Calculated properties

crystal  space group  functional  vibrational frequency with the highest IR intensity [cm^-1]  band strength A of the most intense IR absorption [km/mol]  sum of IR intensities [km/mol]  highest polar longitudinal optical phonon frequency [cm^-1]
scheelite-type HfSiO4  I41/a  r2SCAN  852  2390  5843  1025
Sr2ZnO3  C2/c  r2SCAN  261  379  3337  668